Calculated properties

| crystal | case | method | remark | result |
|---|---|---|---|---|
| HF adsorbate on hydroxylated rutile SnO$_{2}$(110) with surface densities of 4.7 nm⁻² terminal OH and 4.7 nm⁻² bridging OH | coverage 0.78 per nm², intact | r²SCAN+rVV10 | partly dissociated, with a bond stretched by over 18% | net QTAIM charge of the adsorbate -0.08 e; VL shift upon adsorption 0.24 eV |
| tricarbonyl(2,3-dimethylbutadiene)ruthenium adsorbed on Si(100)-(2×1), with one Cl on each dimer atom | coverage 0.85 per nm², intact | r²SCAN+rVV10 | - | net QTAIM charge of the adsorbate -0.01 e; VL shift upon adsorption 0.03 eV |
| Hf(NMe2)4 adsorbed on hydroxylated hexagonal La2O3(0001), with 10.0 OH per nm² | coverage 0.83 per nm², intact | r²SCAN+rVV10 | one of several forms of this termination; the surface is metastable, as it has a lower form | net QTAIM charge of the adsorbate -0.07 e; VL shift upon adsorption 1.03 eV |
| SiCl$_{2}$N(CH$_{3}$)$_{2}$ adsorbed on the Si-terminated TiSi(210) surface (b < c < a) | - | rev-vdW-DF2 | - | net atoms-in-molecules (AIM) charge of the adsorbate -0.70 e; adsorption-induced work function change at a coverage of one adsorbate per 0.97 nm² -0.04 eV; highest-frequency harmonic mode of the adsorbate 3040 1/cm |
| Al(N(CH$_{3}$)$_{2}$)F/CoAl(110) (Al/Co termination) | - | rev-vdW-DF2 | - | net atoms-in-molecules (AIM) charge of the adsorbate 0.22 e; adsorption-induced work function change at a coverage of one adsorbate per 0.91 nm² -0.14 eV; highest-frequency harmonic mode of the adsorbate 2978 1/cm |
| CH$_{2}$NCH adsorbate on the Hf/N-terminated HfN(100) facet | - | rev-vdW-DF2 | the program warned about an electronic state | net atoms-in-molecules (AIM) charge of the adsorbate -1.26 e; adsorption-induced work function change at a coverage of one adsorbate per 1.03 nm² 0.55 eV; highest-frequency harmonic mode of the adsorbate 2949 1/cm |
| HCHO on clean anatase TiO$_{2}$(101) | coverage 0.86 per nm², intact | r²SCAN+rVV10 | - | net QTAIM charge of the adsorbate 0.11 e; VL shift upon adsorption -0.17 eV |
| Me-amd adsorbed on Ru(10-15) | Me-amd: N,N'-dimethylacetamidinate | rev-vdW-DF2 | - | net atoms-in-molecules (AIM) charge of the adsorbate -0.33 e; adsorption-induced work function change at a coverage of one adsorbate per 1.35 nm² -0.84 eV; highest-frequency harmonic mode of the adsorbate 3057 1/cm |
| adsorbed CCHC on Rh(111) with preadsorbed CH$_{3}$C at 4.0 per nm² | 1.01 nm² cell | rev-vdW-DF2 | - | net atoms-in-molecules (AIM) charge of the adsorbate -0.66 e; Δφ on adsorption -0.10 eV; highest-frequency harmonic mode of the adsorbate 3019 1/cm |
| OC(O)C(O)CC(O)O adsorbed on the Cu (111) facet | - | rev-vdW-DF2 | - | net atoms-in-molecules (AIM) charge of the adsorbate -2.03 e; adsorption-induced work function change at a coverage of one adsorbate per 0.9 nm² 1.64 eV; highest-frequency harmonic mode of the adsorbate 1737 1/cm |
| SiH2(NEt2)2 adsorbed on a free sheet of graphene | coverage 0.77 per nm², intact | r²SCAN+rVV10 | - | net QTAIM charge of the adsorbate 0.00 e; ΔΦ -0.06 eV |
| CF$_{4}$ adsorbed at the bare (100) face of cubic TaN, distorted | coverage 0.65 per nm², intact | r²SCAN+rVV10 | the program warned about an electronic state; the thin slab distorts; the surface is metastable, as it has a lower form; at best metastable, as a reacted form is lower in r2SCAN+rVV10 | net QTAIM charge of the adsorbate -0.05 e; ΔΦ -0.20 eV |
| C$_{2}$H$_{4}$ adsorbed on the hydroxylated α-Al$_{2}$O$_{3}$ (0001) surface (15.3 bridging OH nm⁻²) | coverage 0.73 per nm², intact | r²SCAN+rVV10 | - | net QTAIM charge of the adsorbate 0.00 e; VL shift upon adsorption 0.04 eV |
| Al(CH$_{3}$)F adsorbed on the Mo (110) facet | - | rev-vdW-DF2 | some starts fell apart, so it may be short-lived | net atoms-in-molecules (AIM) charge of the adsorbate 0.02 e; adsorption-induced work function change at a coverage of one adsorbate per 1.12 nm² -0.04 eV; highest-frequency harmonic mode of the adsorbate 3029 1/cm |
| CH4 adsorbed on β-Si3N4(0001) with 6.0 OH and 6.0 NH per nm² | coverage 0.67 per nm², intact | r²SCAN+rVV10 | the surface is metastable, as it has a lower form | net QTAIM charge of the adsorbate 0.01 e; VL shift upon adsorption -0.08 eV |
| H$_{2}$ adsorbed on α-cristobalite SiO$_{2}$(101) with 4.9 Si-CH$_{3}$ per nm² | coverage 0.61 per nm², intact | r²SCAN+rVV10 | - | net QTAIM charge of the adsorbate 0.00 e; VL shift upon adsorption 0.01 eV |
| MeNH2 adsorbed on fluorinated monoclinic HfO2(-111), with 18.3 F per nm² | coverage 0.76 per nm², intact | r²SCAN+rVV10 | the surface is metastable, as it has a lower form; a bond of the surface opens | net QTAIM charge of the adsorbate 0.16 e; VL shift upon adsorption -0.59 eV |
| CH$_{2}$NH$_{2}$ adsorbed on Si-terminated IrSi(011) (axes b < a < c) | - | rev-vdW-DF2 | - | net atoms-in-molecules (AIM) charge of the adsorbate -0.25 e; adsorption-induced work function change at a coverage of one adsorbate per 1.57 nm² -0.72 eV; highest-frequency harmonic mode of the adsorbate 3394 1/cm |
| SiClF on Ru/Si-terminated RuSi(110) (CsCl prototype) | - | rev-vdW-DF2 | - | net atoms-in-molecules (AIM) charge of the adsorbate 0.15 e; adsorption-induced work function change at a coverage of one adsorbate per 0.97 nm² 0.45 eV; highest-frequency harmonic mode of the adsorbate 811 1/cm |
| atomic Cl adsorbed on hydroxylated wurtzite ZnO(0001), with 5.6 bridging OH per nm² | coverage 0.92 per nm² | r²SCAN+rVV10 | the program warned about an electronic state; a self-trapped state could be lower; the gap nearly closes, so it's sensitive to the cell and method; the slab has an unscreened polarization field; a bond of the surface opens | net QTAIM charge of the adsorbate -0.73 e; VL shift upon adsorption 1.13 eV; absolute value of the Hirshfeld magnetic moment on the adsorbate 0.00 Bohr magnetons |
| Ti(CH3CH(CH3)O)2 adsorbed on Si-terminated C54-TiSi2(111) | - | rev-vdW-DF2 | - | net atoms-in-molecules (AIM) charge of the adsorbate 0.28 e; adsorption-induced work function change at a coverage of one adsorbate per 1.36 nm² -0.89 eV; highest-frequency harmonic mode of the adsorbate 3019 1/cm |
| SiHMe3 adsorbed on bare RuAl(110) | coverage 1.00 per nm², intact | r²SCAN+rVV10 | at best metastable, as a reacted form is lower in r2SCAN+rVV10 | net QTAIM charge of the adsorbate -0.01 e; ΔΦ -0.48 eV |
| CHNH adsorbed on Si-terminated MnP-type RhSi(011) (axes b < a < c) | - | rev-vdW-DF2 | - | net atoms-in-molecules (AIM) charge of the adsorbate -0.54 e; adsorption-induced work function change at a coverage of one adsorbate per 1.58 nm² -0.48 eV; highest-frequency harmonic mode of the adsorbate 3380 1/cm |
| CH3N(CH3)CH2CHN(CH3)CH3 adsorbed on Si-terminated CoSi2(111) | - | rev-vdW-DF2 | - | net atoms-in-molecules (AIM) charge of the adsorbate -0.47 e; adsorption-induced work function change at a coverage of one adsorbate per 1.12 nm² -1.95 eV; highest-frequency harmonic mode of the adsorbate 3046 1/cm |
| Hf(OiPr)4 adsorbed on TiN(111), with a full layer of NH in the places of the next N | coverage 0.68 per nm², intact | r²SCAN+rVV10 | an idealized termination | net QTAIM charge of the adsorbate -0.10 e; ΔΦ 1.04 eV |
| clean NiAl(110) with adsorbed SiHCl$_{3}$ | coverage 1.08 per nm², intact | r²SCAN+rVV10 | at best metastable, as a reacted form is lower in r2SCAN+rVV10 | net QTAIM charge of the adsorbate -0.05 e; ΔΦ -0.44 eV |
| SiBrCl adsorbed on Si-terminated ZrSi2(021) (axes c < a < b) | - | rev-vdW-DF2 | some starts fell apart, so it may be short-lived | net atoms-in-molecules (AIM) charge of the adsorbate -0.27 e; adsorption-induced work function change at a coverage of one adsorbate per 0.92 nm² 0.18 eV; highest-frequency harmonic mode of the adsorbate 487 1/cm |
| Cl2 adsorbed on hydroxylated monoclinic ZrO2(-111), with 4.5 bridging OH per nm² | coverage 0.75 per nm², intact | r²SCAN+rVV10 | at best metastable, as a reacted form is lower in r2SCAN+rVV10; a bond of the surface opens | net QTAIM charge of the adsorbate -0.39 e; VL shift upon adsorption 0.28 eV |
| AlF2 adsorbed on Al/Ir-terminated IrAl(110) | - | rev-vdW-DF2 | - | net atoms-in-molecules (AIM) charge of the adsorbate 0.43 e; adsorption-induced work function change at a coverage of one adsorbate per 1.02 nm² 0.55 eV; highest-frequency harmonic mode of the adsorbate 827 1/cm |
| COS/monolayer MoS$_{2}$, freestanding | coverage 0.72 per nm², intact | r²SCAN+rVV10 | - | net QTAIM charge of the adsorbate 0.00 e; VL shift upon adsorption -0.06 eV |
| MoO2Cl2 adsorbed on bare Ir(111) | coverage 0.98 per nm², intact | r²SCAN+rVV10 | partly dissociated, with a bond stretched by over 18%; at best metastable, as a reacted form is lower in r2SCAN+rVV10 | net QTAIM charge of the adsorbate -0.43 e; ΔΦ 0.20 eV |
| clean MgO(100) with adsorbed CH$_{4}$ | coverage 0.71 per nm², intact | r²SCAN+rVV10 | - | net QTAIM charge of the adsorbate -0.03 e; VL shift upon adsorption -0.05 eV |